r²SCAN+rVV10 run on PrOBr(001)/Ge(100) stack finished: ideal work of separation = 0.323 J/m², shortest nearest-neighbor distance across the interface = 3.62 angstrom, interface dipole barrier = 0.567 eV
r²SCAN+rVV10 run on Ba2TiSi2O8(110)/AgAlS2(110) stack finished: ideal work of separation = 0.949 J/m², shortest nearest-neighbor distance across the interface = 1.73 angstrom, interface dipole barrier = -1.50 eV
r²SCAN+rVV10 run on HgI2(001)/Ca2Sn(100) stack finished: ideal work of separation = 1.32 J/m², shortest nearest-neighbor distance across the interface = 3.04 angstrom, interface dipole barrier = 2.05 eV
r²SCAN+rVV10 run on Fm-3m AgCl(100) on F-43m InAs(100) finished: ideal work of separation = 0.785 J/m², shortest nearest-neighbor distance across the interface = 2.51 angstrom, interface dipole barrier = 0.235 eV